DFT results

r2SCAN run on non-crystalline In–Ga–Zn oxide with [In]:[Ga]:[Zn] = 1:3:2, Zn atom (bonded to 4 O; 3.89 Å from the defect) at interstitial H (charge -1; as H on metal; nearest metals Zn at 1.6 Å, Ga at 1.9 Å, Ga at 2.7 Å, Zn at 2.7 Å and Zn at 3.6 Å) (remark: such values missed their lab check; a learned potential made the glass; usually not the lowest form at this charge) finished: ⁶⁷Zn quadrupole coupling C_Q (eQV_zz/h) = -22.0 MHz, asymmetry parameter of the nuclear quadrupole interaction = 0.67
RPBE//r²SCAN+rVV10 run on adatom on W(110), reaction W(CO)5* → W(CO)5(g) at the added W atom (originally bonded to 4 W), cell area 1.77 nm² (remark: not checked against measurements; a state may be metastable) finished: etch product desorption energy = 3.44 eV
harmonic transition-state theory on optB88-vdW//rev-vdW-DF2 run on surface decomposition of SiH2* to SiH* + H* on the Si termination of tetragonal-phase MoSi2(112) (remark: the same calculation in rev-vdW-DF2 missed its lab check on barriers; the surface itself rearranges) finished: log₁₀(k_−1/s⁻¹), reverse step, per site with θ = 1 for each reacting adsorbate, T = 300 °C = 6.5
harmonic transition-state theory on r²SCAN+rVV10//rev-vdW-DF2 run on decomposition of adsorbed Ta(CH3)3Cl2 to adsorbed Ta(CH2)(CH3)2Cl2 and adsorbed H on silicon-terminated TaSi2(10-12) with 11.8 preadsorbed silicon atoms per square nanometer, A = 1.53 nm² (remark: the same calculation in rev-vdW-DF2 missed its lab check on clean surfaces' barriers; the surface itself rearranges; only an estimate, as no saddle converged; may be too fast, as any rise to the separated fragments isn't counted) finished: log10(kf/s⁻¹) at 200 °C = -0.7, log10(kf/s⁻¹) at 300 °C = 1.4, log10(kf/s⁻¹) at 400 °C = 2.9, log₁₀ of the surface reaction probability per collision from the gas phase at 300 °C = -10.5
LDA run on rutile TiO2 codoped with 1 Dy_Ti and 1 F_O per 16 f.u., minimum-energy arrangement among those tried, cell and ions relaxed to zero stress, Cm, a ≤ b along the undistorted rutile axes, single-domain state, fixed cell, 0 K (remark: the same calculation in r2SCAN+rVV10 missed its lab check; the rutile cell can't hold a distortion that may lower it; the cell is polar, so this may be a frozen ferroelectric's response; undoped rutile TiO2 comes out much too soft) finished: minimum eigenvalue of the total (electronic + ionic) dielectric tensor = 68.8, intermediate principal static dielectric constant = 153, max. principal static k-value = 241
r²SCAN molecular dynamics run on clean (100) surface of MgO, one impact of a neutral 15 eV Ar atom, incident along the normal, aimed at a point 0.1 Å from the middle of the widest gap between the top atoms, on a line that passes 1.40 Å from O at the top and 1.45 Å from Mg at the top, slab at 0 K (remark: the total energy wasn't well conserved; one trajectory, not a mean) finished: max. recoil energy (target Mg atoms) = 1.72 eV, max. recoil energy (target O atoms) = 1.52 eV
r2SCAN run on non-crystalline InGaZnO4 formed by cooling at 3 kelvin per picosecond, O atom (bonded to 1 In and 3 Zn; 3.88 Å from the defect) at interstitial H (charge -1; as H on metal; nearest metals Ga at 1.8 Å, In at 1.9 Å, Ga at 2.6 Å, In at 2.8 Å and Zn at 3.5 Å) (remark: such values missed their lab check; a learned potential made the glass; usually not the lowest form at this charge; includes a lasting rearrangement of the glass) finished: nuclear quadrupole coupling constant C_Q of ¹⁷O = 1.33 MHz, asymmetry parameter of the nuclear quadrupole interaction = 0.50
PBEsol run on Rh (Fm-3m, #225), random substitution of rhodium by vanadium, N_defects/N_sites = 2.9/100 finished: Fermi-level DOS per atom = 1.2 states/(eV atom)
r2SCAN run on non-crystalline In–Ga–Zn oxide with [In]:[Ga]:[Zn] = 1:4:1, O atom (bonded to 2 Ga; 2.85 Å from the defect) at an O vacancy holding one H (charge -1; as H on metal; the missing O was bonded to 3 Ga; nearest metals Ga at 1.7 Å, Ga at 1.7 Å, Ga at 1.7 Å, Ga at 3.5 Å and Ga at 3.7 Å) (remark: such values missed their lab check; a learned potential made the glass; metals trap two of the electrons, and in HSE06 such forms are almost never as stable as charge +1) finished: nuclear quadrupole coupling constant C_Q of ¹⁷O = -5.91 MHz, asymmetry parameter of the nuclear quadrupole interaction = 0.38
r²SCAN+rVV10 with HSE06 band edges run on ordered Mg0.75Cd0.25Te (P-43m, #215), Rh substituting for Cd (Rh_Cd), ordered compound, μi set to the pure elements (remark: not checked against measurements) finished: formation energy ΔEf with the Fermi level at the center of the bandgap = 2.33 eV, stable charge state q at midgap EF = 0.00 e
a collision-limit estimate on ωB97M-V//PBE0-D3(BJ) run on the gas-phase reaction Ti(SiMe3)(OMe)3 → Ti(OMe)3 + SiMe3 (remark: not checked against measurements) finished: upper-limit estimate of log10(k∞ / s⁻¹) at T = 200 °C = -1.4, upper-limit estimate of log10(k∞ / s⁻¹) at T = 300 °C = 2.3, upper-limit estimate of log10(k∞ / s⁻¹) at T = 400 °C = 5.0
r2SCAN run on GaAs, B–O complex (B_Ga–O_As), charge -1, Cs symmetry, local vibrational mode: the 3rd highest of 4 finished: proportion of the vibrational mode's kinetic energy localised on the boron of the defect = 0.48, proportion of the vibrational mode's kinetic energy localised on the oxygen of the defect = 0.45, kinetic energy distribution (KED) fraction for one gallium atom 1.98 Å from the defect's oxygen = 0.03, angle between ⟨100⟩ and the displacement of the defect B atom = 0 degrees